Computed values

Calculations on Pd$_{2}$TiZrSi$_{2}$ [R3m] (biaxially strained by +0.8% in the (11-20) plane) with HSE06 yield an absorption edge at α = 10 μm⁻¹ of 1.984 eV, a reflectivity R(λ = 589 nm) of 50.61 %, an index of refraction at 589 nm of 5.723, an imaginary refractive index (589 nm) of 1.073, an index of refraction at 193 nm of 2.019 and an imaginary refractive index (193 nm) of 2.167.
With PBEsol, we obtain for Sn$_{6}$TeSe [Pmm2] a unit-cell parameter a of 4.322 Å, a cell length b of 6.017 Å, a length of lattice vector c of 17.01 Å, a calculated density of 6.898 g cm⁻³, an average distance from each atom to its closest neighbor of 2.988 Å and a minimum distance from Sn to its nearest neighbors of 2.928 Å.